Simulation summary

Q: What does r2SCAN+rVV10 give for the (213) surface of Cs2AuH2 (I4/mmm)?
A: The electron work function is 1.89 eV.

Task: estimate the r2SCAN result for the (110) facet of monoclinic aluminum selenide (Al2Se3) (Cc) (remark: may be polar).
Answer: γ_surf 0.44 J/m^2